## tetragonal MgHf4N5 (space group I4/m, no. 87)
r²SCAN results
elongation of the equilibrium shape: 1.02
flatness of the equilibrium shape: 1
mean surface energy of the equilibrium shape: 1.678 J/m²
formation energy of a 5 nm particle: -1.652 eV per atom
sphericity of the equilibrium shape: 0.81

## monoclinic Ag8PdGa7O16 (space group C2/m, no. 12)
r²SCAN results
largest atomic moment: 0.50 μB
magnetisation: 0.00 T
lead of parallel spins over the best other order: -16 meV per magnetic atom

## Ti16Si32N (space group Pmm2), no spin
r²SCAN results
density: 4.04 g/cm³
cohesive energy: 5.18 eV/atom
states at Fermi level: 0.267 per eV per atom

## tetragonal TbCoGa5 (space group P4/mmm, no. 123), spin polarization neglected
r²SCAN results
volume: 17 Å³ per atom

## Ta2VC3 (space group C2/m), (131) surface
r²SCAN results
adsorption energy of O by r2SCAN: -0.399 eV

## Mg3Hg2Se5 (space group Cmc21)
r²SCAN+rVV10 results
volume: 27 Å³ per atom

## (101) L10 CuAu surface
RPBE results
remark: on (101), next to Au and Cu
barrier to splitting gaseous H2 in RPBE: 0.85 eV
transition-state energy for splitting H2 in RPBE: 0.85 eV
energy of H2's fragments side by side in RPBE: 0.68 eV

## CsTbS2 (space group P63/mmc)
HSE results
remark: 4f levels left out
calculated band gap: 3.1 eV